First-principles data

Mg6TiO8 (space group Fm-3m, No. 225) was studied in r2SCAN, where its hole effective mass mh* harmonically averaged over directions equals 2.017 m₀.

Within PBEsol, CsHgBrCl2 (space group P21/m, No. 11) (remark: doubtful) is found to have a hole effective mass mh* harmonically averaged over directions of 1.518 m₀.

Within r2SCAN, InGaAlAs3 (space group C2221) is found to have a hole effective mass mh* harmonically averaged over directions of 0.157 m₀.

ZrGeC2 (space group P3m1, No. 156) was studied in SCAN+rVV10 (remark: doubtful), where its hole effective mass mh* harmonically averaged over directions equals 0.939 m₀.